formula, space group, method, result
BaLaPt4Ge4, Pm, DFT (r2SCAN), "resistivity × MFP, worst axis 52.3 ×10⁻¹⁶ Ω m²"
tetragonal Al₈Fe₄Sm, I4/mmm, DFT (r2SCAN), "resistivity × MFP, worst axis 24.1 ×10⁻¹⁶ Ω m²; current spin polarization 20 %"
Zr6CS3, P21/c, DFT (r2SCAN), "resistivity × MFP, worst axis 34.0 ×10⁻¹⁶ Ω m²"
hexagonal InPdLu, P-62m, DFT (r2SCAN), "resistivity × MFP, worst axis 21.9 ×10⁻¹⁶ Ω m²"
orthorhombic Cu₃Sr₂, Cmcm, DFT (r2SCAN), "resistivity × MFP, worst axis 24.3 ×10⁻¹⁶ Ω m²"
YCu4Ge2, Cmmm, DFT (r2SCAN), "resistivity × MFP, worst axis 14.3 ×10⁻¹⁶ Ω m²"
orthorhombic InAuAg₄, Cmmm, DFT (r2SCAN), "resistivity × MFP, worst axis 11.9 ×10⁻¹⁶ Ω m²"
monoclinic Ni₂Sr₂Ge, C2/c, DFT (r2SCAN), "resistivity × MFP, worst axis 62.1 ×10⁻¹⁶ Ω m²"
CaPd2Ge2, I4/mmm, DFT (r2SCAN), "resistivity × MFP, worst axis 11.5 ×10⁻¹⁶ Ω m²"
La3Y5Se8, R-3m, r2SCAN+rVV10, "resistivity × MFP, worst axis 13.9 ×10⁻¹⁶ Ω m²"
rhombohedral Co₃S₈, R-3, DFT (r2SCAN), "resistivity × MFP, worst axis 102 ×10⁻¹⁶ Ω m²; current spin polarization 100 %"
orthorhombic GaPdLaCa, Amm2, DFT (r2SCAN), "resistivity × MFP, worst axis 21.7 ×10⁻¹⁶ Ω m²"
tetragonal RuCo₄Sc₅, P4/mmm, DFT (r2SCAN), "resistivity × MFP, worst axis 38.6 ×10⁻¹⁶ Ω m²"
tetragonal Ga₇ZnBa₂, P-4m2, DFT (r2SCAN), "resistivity × MFP, worst axis 44.0 ×10⁻¹⁶ Ω m²"
Mg2FeRh3, P4/mmm, DFT (r2SCAN), "resistivity × MFP, worst axis 41.6 ×10⁻¹⁶ Ω m²"
orthorhombic ZnCo₂La, Pmma, DFT (r2SCAN), "resistivity × MFP, worst axis 23.8 ×10⁻¹⁶ Ω m²; current spin polarization 51 %"
rhombohedral Sn₆Pt₅Mg₄, R3m, DFT (r2SCAN), "resistivity × MFP, worst axis 18.2 ×10⁻¹⁶ Ω m²"
monoclinic CrW₄Ti, C2/m, DFT (r2SCAN), "resistivity × MFP, worst axis 11.9 ×10⁻¹⁶ Ω m²"
tetragonal Fe₅Nb₂TaB₂, P4/mbm, DFT (r2SCAN), "resistivity × MFP, worst axis 63.9 ×10⁻¹⁶ Ω m²; current spin polarization 10 %"
tetragonal Ga₂AgPtSr, P4/nmm, DFT (r2SCAN), "resistivity × MFP, worst axis 24.2 ×10⁻¹⁶ Ω m²"
orthorhombic Sn₃Ag₂Sr₂, Cmcm, DFT (r2SCAN), "resistivity × MFP, worst axis 47.6 ×10⁻¹⁶ Ω m²"
orthorhombic ZnNi₄Y, Cmmm, DFT (r2SCAN), "resistivity × MFP, worst axis 12.2 ×10⁻¹⁶ Ω m²"
tetragonal Zn₄PdLa₂Ge₃, P-4m2, DFT (r2SCAN), "resistivity × MFP, worst axis 40.0 ×10⁻¹⁶ Ω m²"
tetragonal Au₂Pd₅Mn, I4/mmm, DFT (r2SCAN), "resistivity × MFP, worst axis 14.4 ×10⁻¹⁶ Ω m²"
orthorhombic ZnCa₂Si₃, Fmmm, DFT (r2SCAN), "resistivity × MFP, worst axis 43.6 ×10⁻¹⁶ Ω m²"
orthorhombic Zn₃Ba₄Si, Pmm2, DFT (r2SCAN), "resistivity × MFP, worst axis 82.0 ×10⁻¹⁶ Ω m²; current spin polarization -7 %"
Ti3Cr8Al, R3m, DFT (r2SCAN), "resistivity × MFP, worst axis 19.3 ×10⁻¹⁶ Ω m²"
YSc4Sb5, Immm, r2SCAN+rVV10, "resistivity × MFP, worst axis 52.0 ×10⁻¹⁶ Ω m²"
orthorhombic Ir₄BaGe₆, Fmm2, DFT (r2SCAN), "resistivity × MFP, worst axis 223 ×10⁻¹⁶ Ω m²"
tetragonal InNi₂Zr₂, P4₂/mnm, DFT (r2SCAN), "resistivity × MFP, worst axis 29.4 ×10⁻¹⁶ Ω m²"
Ca3Mg4, P63/m, DFT (r2SCAN), "resistivity × MFP, worst axis 19.9 ×10⁻¹⁶ Ω m²"
orthorhombic Rh₂YB₂, Fddd, DFT (r2SCAN), "resistivity × MFP, worst axis 26.3 ×10⁻¹⁶ Ω m²"